orthorhombic AlCaGaZn2 [#44], on the lattice of LaZn2GaAl by DFT-HSE06 → theoretical band gap Eg 0.0 eV
orthorhombic CN [#58], +0.5% biaxial strain in the (010) plane by DFT (LDA) → theoretical band gap Eg 3.8 eV
tetragonal Ba2H2S [#139] by DFT-HSE06 → theoretical band gap Eg 3.3 eV
monoclinic Pb6S3SeTe2 [#12] by mBEEF → theoretical band gap Eg 0.8 eV
NaLi5O6 [Cm] by DFT-HSE06 → theoretical band gap Eg 4.9 eV
AlAsGeSe [P3m1], on the lattice of AlAsSiSe by HSE06+D3 → theoretical band gap Eg 1.5 eV
hexagonal PtSiV [#194] by DFT-HSE06 → theoretical band gap Eg 0.0 eV
rhombohedral Al4As4SZn [#160], on the lattice of ZnGa4As4S by DFT-r2SCAN → theoretical band gap Eg 1.8 eV
SrAl2Te4 [P4/nbm], -3% biaxial strain in the (110) plane by MN15 → theoretical band gap Eg 3.3 eV
orthorhombic CrNb5 [#65] by revTPSS → theoretical band gap Eg 0.0 eV
trigonal HfS3Se5Sn3 [#156] by HISS → theoretical band gap Eg 1.3 eV
orthorhombic ordered NaBr0.5Cl0.5 [#65] by DFT-PBEsol → theoretical band gap Eg 4.4 eV
InHCl [I4/mmm] by evGW@r²SCAN → theoretical band gap Eg 5.6 eV
TaNbN [P31m] by DFT-HSE06 → theoretical band gap Eg 0.0 eV
tetragonal HfInZr [#129], -3.6% biaxial strain in the (110) plane by DFT-HSE06 → theoretical band gap Eg 0.0 eV
cubic ordered RbCl0.25Br0.75 [#221], +1.2% uniaxial strain along [110] by PBEsol+D3(BJ) → theoretical band gap Eg 4.6 eV
tetragonal ordered ZnSe0.5Te0.5 [#115], +1% uniaxial strain along [001] by TASK → theoretical band gap Eg 2.3 eV; vs measured: unstrained ZnSe0.5Te0.5 (alloy, F-43m): band gap = 2.12 eV
monoclinic Cl2PtS2 [#12], +2.4% uniaxial strain along [010] by vdW-DF3-opt2 → theoretical band gap Eg 0.6 eV
MgSe [P42/mnm], +0.8% biaxial strain in the (100) plane by DFT-HSE06 → theoretical band gap Eg 3.6 eV; vs measured: unstrained MgSe (zinc blende, F-43m): band gap = 4.05 eV (300 K)
hexagonal HfN4TiZr2 [#187] by DFT-HSE06 → theoretical band gap Eg 0.0 eV
BaMgSeS [Pmm2] by DD-r²SCANH → theoretical band gap Eg 3.7 eV
orthorhombic Cu2GeMgS2Te2 [#42], on the lattice of Cu2CdGeS2Te2 by GW (G0W0@HSE06) → theoretical band gap Eg 1.1 eV
cubic AuLaPdY [#216] by DFT-HSE06 → theoretical band gap Eg 0.0 eV
orthorhombic ordered PbSe0.6Te0.4 [#71], at 2 GPa by AM05 → theoretical band gap Eg 0.3 eV